First-principles data

A Ga atom (bonded to 4 O; 3.26 Å from the defect) at an O vacancy holding one H (charge +1; as H on metal; the missing O was bonded to 3 In and 1 Ga; nearest metals In at 1.9 Å, In at 2.1 Å, Ga at 2.4 Å, In at 2.4 Å and Ga at 3.3 Å) in a-InGaZnO₄ was studied in HSE06 on r²SCAN geometries (remark: such values missed their lab check; a learned potential made the glass; includes a lasting rearrangement of the glass), where its NQCC C_Q for Ga-71 equals 20.4 MHz.